DFT results

TiNiAl4 [P-1]; HSE06 (remark: doubtful: it includes the strain energy of another functional's geometry); relative energy vs. F222 ordering: -109.7 meV atom⁻¹